Relaxed structures from a DFT study of Si on La's site next to Si on La's site in La2O3 (P-3m1)

They can include metastable forms, forms that only their symmetry keeps from distorting, and reference structures, such as a clean host or a free molecule. Many lattices were held, and may come from another functional. Learned potentials proposed many of the starting structures, and made any amorphous part.

A supercell with the defect (46 La, 72 O and 2 Si atoms), relaxed in r2SCAN:
120
Lattice="0 13.6321 0 11.8057 -6.816 0 0 -6.816 -12.254" pbc="T T T"
O 2.049 -2.946 -12.181
O 0.007 -0.021 -12.248
O 11.432 -0.25 -12.132
La 5.941 -7.941 -10.769
La 0.031 -4.628 -10.751
La 7.834 -4.577 -10.762
La 3.841 -4.495 -10.779
La 3.924 2.315 -10.762
La 9.859 -7.969 -10.721
La 11.774 -4.544 -10.728
La 9.793 -1.178 -10.691
La 1.969 -1.082 -10.692
La 5.849 -1.089 -10.713
La 7.896 2.258 -10.737
La 1.885 5.706 -10.742
O 5.825 -5.657 -10.156
O 3.937 4.6 -10.177
O 11.797 -9.168 -10.106
O 7.872 -9.108 -10.11
O 9.821 -5.671 -10.106
O 7.741 -2.321 -10.123
O 5.898 1.178 -10.105
O 1.958 1.251 -10.096
O 1.97 -5.673 -9.963
O 3.957 -2.284 -10.02
O 11.801 -2.324 -10.019
O 9.834 1.145 -10.048
O 7.831 -4.607 -8.359
O 3.941 2.273 -8.36
O 5.99 -7.882 -8.321
O 9.819 -7.946 -8.341
O 1.991 -1.07 -8.281
O 9.82 -1.143 -8.268
O 7.888 2.276 -8.266
O 1.927 5.676 -8.32
O 11.782 -4.578 -8.221
O 3.92 -4.543 -8.242
O 5.814 -1.044 -8.235
O 11.786 2.153 -8.241
La 5.879 -5.645 -7.663
La 3.959 4.566 -7.67
La 9.821 -5.683 -7.594
La 0.019 -2.312 -7.645
La 3.888 -2.273 -7.605
La 7.808 -2.294 -7.64
La 11.793 -2.308 -7.579
La 9.816 1.092 -7.617
La 1.964 1.197 -7.575
La 5.885 1.216 -7.614
La 7.883 4.551 -7.637
La 1.968 7.917 -7.593
O 11.769 -7.279 -6.163
O 9.482 -3.285 -6.246
O 5.948 3.476 -6.203
O 2.342 3.596 -6.222
O 1.929 -3.4 -6.137
O 5.913 -3.391 -6.131
O 7.843 -0.005 -6.071
O 3.928 6.71 -6.078
O 8.08 -6.74 -6.022
O 3.744 0.154 -5.997
O 9.9 3.462 -6.026
O 0.015 6.552 -6.007
La 9.93 -7.937 -4.657
La 1.984 5.574 -4.669
La 3.942 -4.534 -4.627
La 7.98 -4.533 -4.643
La 9.869 -1.256 -4.635
La 5.91 -1.11 -4.622
La 1.869 -0.964 -4.593
La 3.708 2.24 -4.558
La 7.888 2.267 -4.617
La 5.885 5.642 -4.585
La 0.022 9.126 -4.574
O 1.323 1.49 -4.379
O 10.383 -5.365 -4.057
O 11.796 -2.925 -4.091
O 3.872 -2.238 -3.979
O 9.868 1.079 -3.988
O 5.838 1.211 -3.965
O 7.874 4.542 -3.97
O 1.976 7.933 -4.009
O 5.94 7.956 -4.004
O 7.867 -2.278 -3.928
Si 0.01 2.254 -3.764
O 3.959 4.423 -3.82
O 0.121 11.386 -3.783
O 1.878 5.662 -2.297
O 9.814 5.742 -2.266
O 7.981 -4.616 -2.227
O 5.956 -1.151 -2.245
O 9.955 -1.216 -2.21
O 7.92 2.264 -2.185
O 5.898 5.686 -2.16
O 3.947 9.061 -2.202
O 2.205 -0.625 -2.058
O 3.595 1.799 -2.066
O 0.066 2.237 -2.109
O 0.006 9.082 -2.149
La 3.99 -2.295 -1.561
La 5.946 1.123 -1.559
La 1.969 7.92 -1.562
La 5.956 7.948 -1.555
La 7.913 -2.313 -1.536
La 9.878 1.083 -1.547
La 7.884 4.557 -1.547
La 9.912 -5.728 -1.393
La 0.088 4.488 -1.365
La 3.879 4.524 -1.44
La 11.795 4.6 -1.42
Si 2.698 0.705 -1.082
O 4.088 -0.082 -0.219
O 5.946 -3.395 -0.109
O 5.747 3.336 -0.149
O 1.956 10.364 -0.105
O 9.879 -3.481 -0.001
O 7.868 -0.026 -0.05
O 9.872 3.468 -0.043
O 3.896 6.766 -0.034
O 7.868 6.835 -0.004
